When BaCuScS3 (space group Cmcm) is calculated with r2SCAN + spin-orbit coupling (remark: The undoped crystal's own electrons and holes change the coefficient by 10 μV/K or more up to 10¹⁸ per cm³ at 900 K, and the second set's often at heavier doping and lower temperature too. Those values hang on the gap, and on giving electrons and holes the same relaxation time. r2SCAN usually makes a gap too narrow. HSE06 gives these bands a gap of 1.76 eV), the undoped conductivity over relaxation time (600 K) is 0.00015 ×10¹⁸ per Ω m s and the undoped conductivity over relaxation time (900 K) is 0.0091 ×10¹⁸ per Ω m s.

We ran r2SCAN meta-GGA on V9Se8 (space group No. 1) and found that its calculated least direct gap is 0.35 eV.

We ran r2SCAN+U on manganese gallium oxide (space group No. 82) and found that its rms displacement along one axis at 298 K (Mn) is 0.101 Å, its rms displacement along one axis at 298 K (Ga) is 0.085 Å and its rms displacement along one axis at 298 K (O) is 0.096 Å.

When Mg4NF5 (space group No. 12) is calculated with r2SCAN meta-GGA, the electronic permittivity is 2.36, the ionic permittivity is 9.32, the refractive index is 1.54, the birefringence is 0.049, the reflectance below the gap is 0.045 and the electronic polarisability is 8.37 Å³ per formula unit.

When LaPdP (space group No. 194) is calculated with r2SCAN + spin-orbit coupling (remark: The undoped crystal's own electrons and holes change the coefficient by 10 μV/K or more up to 10²⁰ per cm³ at 300 K, up to 10²¹ at 600 K and up to 10²¹ at 900 K, and the second set's often at heavier doping and lower temperature too. Those values, of which some even have their sign reversed, hang on the overlap, and on giving electrons and holes the same relaxation time. r2SCAN can close a real gap. HSE06 gives these bands no gap), the undoped Seebeck coefficient with scattering by density of states (300 K) is 26 μV/K, the undoped Seebeck coefficient with scattering by density of states (600 K) is 50 μV/K and the undoped Seebeck coefficient with scattering by density of states (900 K) is 60 μV/K.

We ran r2SCAN+U on MnTi2(PO4)3 (space group No. 167) (remark: has imaginary modes; without LO-TO splitting) and found that its highest zone-center phonon is 1071 cm-1.

When Y4Mg3In (space group No. 166) is calculated with r2SCAN meta-GGA, the resistivity at 300 K is 48.0 μΩ cm.

We ran r2SCAN meta-GGA on Hf3Ge (space group No. 86) (300 K) (remark: metallic, and in good metals electrons carry most of the heat; the lattice part leaves out scattering by electrons, so may be too high) and found that its lattice thermal conductivity (a) is 2.1 W/(m K), its lattice thermal conductivity (b) is 2.1 W/(m K) and its lattice thermal conductivity (c) is 3.0 W/(m K).